t-phase HfO2 (space group P42/nmc) (epitaxially strained to the (001) plane of the polar phase at -1% biaxial strain, in its own lowest-energy orientation) was studied in DFT (LDA) (remark: the same calculation in r2SCAN+rVV10 missed its lab check), where its energy above the polar Pca2_1 film equals 69.3 meV per formula unit.